With SG4, we obtain for Ge substituting for Sn in antiperovskite Ca3SnO (Pm-3m) (1 in 8) a substitution energy of 0.4 eV.

With r²SCAN, we obtain for Hf_Nb (site 2 of 2) in tantalum niobium tungsten phosphide TaNb₂WP₄ (Pmm2, orthorhombic) (site fraction 1/8) a substitution energy of -0.4 eV.

With PBEsol, we obtain for the (112̄0) face of rubidium chromium fluoride RbCrF₆ (R3̄, rhombohedral) (d_slab = 3.8 Å) a surface energy per unit area of 0.1 J/m2.

With r2SCAN+D3(BJ), we obtain for a 2D form of CdAt₂ (R3̄m, rhombohedral) (4-layer-thick film) a calculated minimum direct band gap of 2.025 eV.

Calculations on neutral Vac_Ag in Ag₃VS₃Se (R3m, rhombohedral) (32-atom supercell, referenced to the pure elements) with PBEsol yield an E_f of 0.7 eV.

Calculations on a (112̄0) thin film of yttrium platinum telluride Y₂PtTe (~10 Å thick, indexed on the ordered crystal's axes, outermost Pt replaced by Ir) with HSEsol+SOC yield an electron work function of 3.6 eV.

With r²SCAN, we obtain for the (001) face of zirconium tantalum germanide Zr₂TaGe₆ (C222, orthorhombic) (d_slab = 13.9 Å) a calculated bandgap energy of 0.0 eV.

Calculations on As substituting for P in Hf2PSe (R3m) (14.3% As) with r²SCAN yield a lattice parameter a of 3.648 Å, a unit cell dimension c of 19.68 Å, an avg. dopant–NN distance (6 neighbors) of 2.630 Å and a lattice volume change on a per-atom basis of 0.777 %.